{"compound": "(010)-oriented monoclinic MgZn₃S₄ surface", "space_group": "#6", "system": "top layer Zn₂S₂, then MgZnS₂, from the bulk band edges", "method": "DFT (r2SCAN)", "CBM depth below vacuum [eV]": 3.65}
{"compound": "orthorhombic LaNiC₂", "space_group": "#38", "method": "DFT (r2SCAN)", "closest C–C contact distance [Å]": 1.36, "shortest Ni–C bond length [Å]": 1.97, "shortest La–C bond length [Å]": 2.81}
{"compound": "(10-11)-oriented hexagonal Sr₅Bi₃ surface", "space_group": "#193", "system": "top layer SrBi, then Sr", "method": "r2SCAN+rVV10", "work function [eV]": 3.14}
{"compound": "Sr7Nb6O21", "space_group": "R-3", "system": "(0001) surface, ending in Sr over 3 O", "method": "DFT (r2SCAN)", "scalar surface stress ½ Tr f (positive if tensile) [N/m]": -0.9}
{"compound": "tetragonal K₂PtCl₄", "space_group": "#123", "system": "K interstitial migration, ion charge: 1, path: the easiest", "method": "r2SCAN+rVV10 on a learned potential's paths", "diffusion energy barrier [eV]": 0.51}
{"compound": "tetragonal Li₄UO₅", "space_group": "#87", "system": "Li monovacancy, optimal growth conditions for forming the defect", "method": "r2SCAN with HSE06 band edges", "remark": "further charges may be stable", "defect formation enthalpy with the Fermi energy at midgap [eV]": 0.85}
{"compound": "NiₓFe₁₋ₓAl (x = 0.5)", "space_group": "#221", "system": "randomly substituted solid solution", "method": "DFT (r2SCAN)", "enthalpy of mixing [meV/atom]": 1.9, "interaction parameter Ω [eV per shared site]": 0.015, "D_calc [g cm⁻³]": 5.82, "departure of the cell volume from Vegard's law (positive if larger) [%]": -1.3}
{"compound": "Ag2HgGeTe4", "space_group": "I-4", "system": "(110) surface, ending in AgGeTe2 over Te, from the bulk band edges", "method": "hybrid DFT (HSE06)", "CBM depth below vacuum [eV]": 4.46}
{"compound": "triclinic Au(SeO₃)Cl", "space_group": "#2", "system": "Cl monovacancy, Wyck. 2i, x/a = 0.27, y/b = 0.2, z/c = 0.43", "method": "r2SCAN+rVV10 with HSE06 band edges", "remark": "further charges may be stable", "number of singly occupied orbitals in the +1 charge state": 0.00, "number of singly occupied orbitals in the 0 charge state": 1}
{"compound": "Zn3BeSe4", "space_group": "P-43m", "system": "F on Se's site, in the growth that favours it most", "method": "r2SCAN with HSE06 band edges", "charge-state +1 formation energy (EF at the VB maximum) [eV]": 0.59, "charge-state -1 formation energy (EF at the VB maximum) [eV]": 4.34, "charge-state -2 formation energy (EF at the VB maximum) [eV]": 7.61}
{"compound": "Li5La5Si4N12", "space_group": "P-4b2", "system": "Cr on Li's site, site 2c at 0 0.5 0, in the growth that favours it most", "method": "r2SCAN with HSE06 band edges", "charge-state +5 formation energy (EF at the VB maximum) [eV]": -4.48, "charge-state +4 formation energy (EF at the VB maximum) [eV]": -4.45, "charge-state +3 formation energy (EF at the VB maximum) [eV]": -4.15, "charge-state +2 formation energy (EF at the VB maximum) [eV]": -2.92, "charge-state +1 formation energy (EF at the VB maximum) [eV]": -1.15, "charge-state 0 formation energy (EF at the VB maximum) [eV]": 1.26}
{"compound": "rhombohedral Nd₄PmTm₃Se₈", "space_group": "#166", "system": "neutral Nd monovacancy, in the neodymium-rich limit, 9e position at fractional coordinates 0.5, 0, 0", "method": "r2SCAN+rVV10", "unrelaxed E_form [eV]": 1.17}